ScAlN2 (P4mm), neutral Al vacancy (site 1 of 3), 48-atom cell | r2SCAN (remark: doubtful: the moment doesn't fit the electron count, so bands are partly filled on this k-mesh) | net magnetic moment of the simulation cell (spin only): 1.157 μ_B | largest atomic spin magnetic moment: 0.164 μ_B
BaSr₃O₈ (Immm) | HSE06 | density: 4.981 g/cc | mean nearest-neighbor separation: 1.848 angstrom | lattice parameter a: 5.117 angstrom | lattice parameter b: 6.748 angstrom | lattice parameter c: 10.20 angstrom | average distance from Ba to its 10 nearest neighbors: 2.695 angstrom
lead hafnate(110) (C2/m), 11.2-Å-thick slab | rev-vdW-DF2 | electron affinity (EA): 2.49 eV
ScPdP(101̄0) (P6̄2m), 5.7-Å-thick slab | r2SCAN+SOC (remark: doubtful: it includes the strain energy of another functional's geometry) | specific surface energy: 1.77 J m-2
VZnGa₂, (100) thin film, approx. thickness 9 Å, Ti instead of the outermost V | HSE06 (remark: doubtful) | E_vac − E_F: 4.37 eV
HfMnAu₄ (P4/mmm), Sc substituting for Hf, substitution level 1/4 | PBEsol+DMFT | max. long-lived d moment (PM state): 3.912 μ_B | instantaneous d-shell moment (maximum over sites): 3.998 μ_B
Cs₂CaCl₂I₂ (I4/mmm) | r2SCAN+D4 | volume per atom: 40.6 Å³/atom
TiPdIn (P6₃/mmc) | r2SCAN | volume per atom: 17.2 Å³/atom
TiSi4TaC6 (P3m1), Ga substituting for Si (site 1 of 4), 1 in 16 | MACE-MPA-0 (machine-learned potential) | substitution energy E_sub: 1.30 eV
Pt₄NiCu₄, (001) thin film, with a thickness of about 7 Å, orientation given in the ordered crystal's own axes | optPBE-vdW | E_vac − E_F: 5.30 eV
GeSiC (P3̄m1), neutral C vacancy, 24-atom supercell, referenced to the pure elements | vdW-DF-cx (remark: doubtful: it includes the strain energy of another functional's geometry) | formation energy: 0.96 eV
Fe₂As₂SbP (C2/m) | MS0 | alloy formation enthalpy from the P2/m parent compounds FeAsP and FeAsSb: -11.54 meV atom⁻¹